InP3O9 (Cc), +0.8% biaxial strain in the (001) plane by DFT-PBE -> electron band mass 0.62 m_0
Sc5AlN6 (P31m) by DFT-r2SCAN -> electron band mass 0.49 m_0
Cs2SnBr6 (Fm-3m), on the lattice of Cs2SnI6 by DFT-PBE -> electron band mass 0.74 m_0
LaYAl2O6 (P-3m1), on the lattice of LaYSc2O6 by DFT-PBE -> electron band mass 0.37 m_0
HfSiC2 (P3m1) by DFT-PBE -> electron band mass 0.60 m_0
TeI2 (P42/mnm) by rev-vdW-DF2 -> electron band mass 0.42 m_0
MnWO4 (P2/c), +1.5% biaxial strain in the (100) plane by DFT-PBEsol -> electron band mass 1.65 m_0
MgHgIn4S8 (F-43m) by DFT-r2SCAN -> electron band mass 0.12 m_0